Calculated properties

Task: estimate the r²SCAN result for TlSe-type indium monotelluride.
Answer: strong-absorption onset (α = 10 μm⁻¹) 1.883 eV, spectral reflectance at 589 nm 42.82 %, refractive index at 589 nm 4.638, k (589 nm) 0.810, refractive index at 193 nm 1.060 and k (193 nm) 2.167

Task: estimate the WC result for K2NiF4-type ZrBa₂O₄ (+3% strain along the [001] axis, no transverse cell relaxation).
Answer: strong-absorption onset (α = 10 μm⁻¹) 4.103 eV, spectral reflectance at 589 nm 14.84 %, refractive index at 589 nm 2.253, k (589 nm) 0.000, refractive index at 193 nm 2.162 and k (193 nm) 1.035

Q: What does r²SCAN give for the cadmium mercury magnesium selenide CdHg₃MgSe₅ (space group Imm2) (under an applied pressure of 3 GPa)?
A: The strong-absorption onset (α = 10 μm⁻¹) is 2.092 eV, the spectral reflectance at 589 nm is 26.63 %, the refractive index at 589 nm is 3.049, the refractive index at 193 nm is 2.082 and the k (193 nm) is 1.617.

Task: estimate the PBE0 result for InBiSb2S3Te3 (space group Cm) (Cm order with 67% unlike pairs).
Answer: strong-absorption onset (α = 10 μm⁻¹) 1.702 eV, spectral reflectance at 589 nm 47.64 %, refractive index at 589 nm 5.100, k (589 nm) 1.322, refractive index at 193 nm 1.048 and k (193 nm) 1.938

Task: estimate the r²SCAN result for RbBrI₆ (space group R-3m).
Answer: strong-absorption onset (α = 10 μm⁻¹) 1.762 eV, spectral reflectance at 589 nm 21.27 %, refractive index at 193 nm 1.730 and k (193 nm) 0.455

Q: What does r²SCAN give for YO2 (space group C2/m)?
A: The strong-absorption onset (α = 10 μm⁻¹) is 5.082 eV, the spectral reflectance at 589 nm is 11.44 %, the refractive index at 589 nm is 2.022, the k (589 nm) is 0.000, the refractive index at 193 nm is 2.351 and the k (193 nm) is 0.463.

Q: What does HSE give for the magnesium lanthanum tantalum oxide Mg₂LaTaO₆ (space group R-3)?
A: The strong-absorption onset (α = 10 μm⁻¹) is 6.016 eV, the spectral reflectance at 589 nm is 10.51 %, the refractive index at 589 nm is 1.960, the k (589 nm) is 0.000, the refractive index at 193 nm is 2.873 and the k (193 nm) is 1.050.

Task: estimate the PBE0 result for Sb2S2Se (space group Immm) (remark: doubtful).
Answer: strong-absorption onset (α = 10 μm⁻¹) 1.301 eV, spectral reflectance at 589 nm 47.55 %, refractive index at 589 nm 4.968, k (589 nm) 1.507, refractive index at 193 nm 0.784 and k (193 nm) 1.966

Task: estimate the TASK result for Al₂In₄Sb₃As₃ (space group P-4m2) (+1.2% biaxial strain parallel to (001)).
Answer: strong-absorption onset (α = 10 μm⁻¹) 2.169 eV, spectral reflectance at 589 nm 31.38 %, refractive index at 589 nm 3.495, refractive index at 193 nm 1.370 and k (193 nm) 2.451

Q: What does r²SCAN give for Pb2SnO4 (space group I4/mmm) (at 3 GPa) (remark: doubtful: two programs disagree under PBEsol)?
A: The strong-absorption onset (α = 10 μm⁻¹) is 3.248 eV.

Task: estimate the r²SCAN result for KTlPb2Br6 (space group R3).
Answer: strong-absorption onset (α = 10 μm⁻¹) 3.446 eV, spectral reflectance at 589 nm 14.35 %, refractive index at 589 nm 2.220, k (589 nm) 0.000, refractive index at 193 nm 1.464 and k (193 nm) 1.404

Task: estimate the r2SCAN+D3(BJ) result for PtHfSSe₃ (space group Cm).
Answer: strong-absorption onset (α = 10 μm⁻¹) 1.398 eV, spectral reflectance at 589 nm 41.14 %, refractive index at 589 nm 3.764, k (589 nm) 1.698, refractive index at 193 nm 1.952 and k (193 nm) 1.791

Q: What does LDA give for Ga₃SbSe₂Te₄ (space group Pm)?
A: The strong-absorption onset (α = 10 μm⁻¹) is 0.953 eV, the spectral reflectance at 589 nm is 47.68 %, the refractive index at 589 nm is 4.644, the refractive index at 193 nm is 1.346 and the k (193 nm) is 2.092.

Task: estimate the r²SCAN result for ZnCd₃S₃Se (space group Amm2).
Answer: strong-absorption onset (α = 10 μm⁻¹) 3.169 eV, spectral reflectance at 589 nm 19.21 %, refractive index at 589 nm 2.546, k (589 nm) 0.175, refractive index at 193 nm 2.214 and k (193 nm) 1.885

Q: What does HSE give for CsNbN2 (space group Fd-3m)?
A: The strong-absorption onset (α = 10 μm⁻¹) is 2.845 eV, the spectral reflectance at 589 nm is 20.22 %, the refractive index at 589 nm is 2.634, the refractive index at 193 nm is 2.030 and the k (193 nm) is 0.552.

Q: What does HSE give for orthorhombic calcium zirconium oxide (space group Pnma)?
A: The strong-absorption onset (α = 10 μm⁻¹) is 5.923 eV, the spectral reflectance at 589 nm is 11.28 %, the refractive index at 589 nm is 2.012, the k (589 nm) is 0.000, the refractive index at 193 nm is 2.800 and the k (193 nm) is 0.456.
As measured, it has a refractive index of 2.06 (orthorhombic perovskite, at 589 nm, greatest principal value).